Computed values

crystal, case, theory, remark, result
amorphous In-Ga mixed oxide with a molar In-to-Ga ratio of 1:5, "Ga atom (bonded to 4 O at 1.80 to 1.86 Å), no defects, quench #3", r²SCAN, such values missed their lab check; a learned potential made the glass, ⁷¹Ga QCC (C_Q) 10.0 MHz; electric-field-gradient (EFG) asymmetry η 0.55
amorphous Ga-Zn mixed oxide with a molar Ga-to-Zn ratio of 5:1, "Ga atom (bonded to 5 O; 2.73 Å from the defect) at interstitial H (charge -1; as a hydroxyl; nearest metals Ga at 2.4 Å, Ga at 2.6 Å, Ga at 2.7 Å, Zn at 3.0 Å and Ga at 3.2 Å)", r²SCAN, such values missed their lab check; a learned potential made the glass; metals trap two of the electrons, ⁷¹Ga QCC (C_Q) 10.1 MHz; electric-field-gradient (EFG) asymmetry η 0.62
amorphous In-Ga mixed oxide with a molar In-to-Ga ratio of 1:1, "Ga atom (bonded to 4 O; 2.84 Å from the defect) at interstitial H (charge +1; as a hydroxyl; nearest metals Ga at 2.3 Å, Ga at 2.4 Å, Ga at 2.7 Å, Ga at 2.8 Å and In at 2.9 Å)", r²SCAN, such values missed their lab check; a learned potential made the glass, ⁷¹Ga QCC (C_Q) 21.4 MHz; electric-field-gradient (EFG) asymmetry η 0.05
amorphous 1:2:1 indium-gallium-zinc oxide, "Ga atom (bonded to 4 O at 1.83 to 2.00 Å), no defects, quench #6", HSE06 on r2SCAN geometries, such values missed their lab check; a learned potential made the glass, ⁷¹Ga QCC (C_Q) 28.3 MHz